First-principles data

KLi2SbSe4 (I-42m), (100) surface, 10.5 Å film by GGA-PBEsol → ionization energy 5.82 eV
Ca3Au6Si5Ge (Fmm2) by r²SCAN (remark: doubtful: it includes the strain energy of another functional's geometry) → mixing energy relative to CaAu<sub>2</sub>Ge<sub>2</sub> and CaAu<sub>2</sub>Si<sub>2</sub> in the I4/mmm structure -0.980 meV atom⁻¹
tetragonal zinc titanium nitride (ZnTiN<sub>2</sub>) (I-42d), neutral Ti-site vacancy (VTi), relative to the pure elements, supercell of 40 atoms by LDA (remark: doubtful: it includes the strain energy of another functional's geometry) → defect formation energy 11.94 eV
Ti<sub>2</sub>GaN MAX phase, Si at the Ga position (SiGa), on 1 of 8 sublattice sites by r²SCAN → density of electronic states g(E) within roughly 0.4 eV on either side of the Fermi level 0.415 states/eV per atom
tetragonal Pt-Ni-Zn compound Pt<sub>2</sub>NiZn (100) surface (I4/mmm), slab thickness = 3.9 Å by AM05 (remark: doubtful) → workfunction 4.78 eV
L12 ScAl3 (Pm-3m), neutral Sc-on-Al antisite, 32-atom cell, Sc-rich by rev-vdW-DF2 (remark: doubtful: it includes the strain energy of another functional's geometry) → defect formation energy 0.03 eV
Pb6S2Te3Se (C2) by GGA-PBEsol → V/N 29.8 Å^3/atom
CdGaNO (Pca21), Hg substituting for Ga, 1 in 8 by OFR2 → net magnetic moment of the simulation cell (spin only) 1 μ_B, maximum local spin moment 0.380 μ_B